Simulation summary

* OH-terminated amorphous SiO2 (4.1 OH nm⁻²), reaction O-H* + MoO2Cl2 → O-MoO2Cl* + HCl at a full inhibitor layer of trimethoxy(phenyl)silane (bound by SiPh(OMe)3 + H* → SiC8H11O2* + CH4O; 2.1 per nm²), less one molecule per cell,, surface cell area 1.45 nm², p = 10 Pa: transition-state theory on optB88-vdW//r2SCAN+rVV10 (remark: not checked against measurements; one patch of a glass that a learned potential made; the reference layer relaxed to a lower form; the slab has a lower form; with estimated vibrations) kB T² d ln k/dT for the reaction from the adsorbed state at 400 °C 0.87 eV, decadic logarithm of the rate coefficient in s⁻¹ for reaction out of the adsorbed state at 400 °C 6.7, log10(k_−1/s⁻¹) for the reverse step at 400 °C 10.7, Arrhenius activation energy for desorption of the gaseous product at 400 °C 0.39 eV, log10 of the desorption rate constant of the gaseous product in s⁻¹ at 400 °C 12.5, log10 of the reaction probability at 400 °C -3.1